Calculated properties

C4F12O5Sb2 (space group C2/c, monoclinic), P = 2 GPa; rVV10; lowest optical phonon at the zone centre (negative if imaginary) 33.89 cm⁻¹
MgCdZn2O4 (space group R3m); r2SCAN; formation energy -1.81 eV per atom